Computed values

Crystal; System; Method; Remark; Result
hydroxylated monoclinic HfO2(-111), with 2.3 terminal OH, 2.3 bridging OH and 2.3 H2O per nm²; recoil ejection of H2O from the surface, kick along the outward normal to the group H2O as a whole, which has 1 O-Hf bond to the surface and whose O lies 0.25 Å below the highest atom, 1.31 nm² cell at 0 K; r2SCAN; not checked against measurements; energy cost of removing a neutral H₂O group with both fragment and surface held rigid 1.67 eV
Si(111), with one H on each top Si atom, then modified (added HF: 1.7 per nm²); recoil ejection of Si(SiH)F2 from the surface, kick along the outward normal to the group Si(SiH)F2 as a whole, which has 3 Si-Si bonds to the surface and whose Si lies 2.98 Å below the highest atom, 1.15 nm² cell at 0 K; HSE06 on r2SCAN geometries; the same calculation in r2SCAN missed its lab check on differences between elements' cohesive energies; energy cost of removing a neutral Si(SiH)F₂ group with both fragment and surface held rigid 7.18 eV